Computed values

[r2SCAN meta-GGA] monoclinic Cd1 Ga1 Li1 Te3 in Cm, monoclinic: V/N = 32 A^3/atom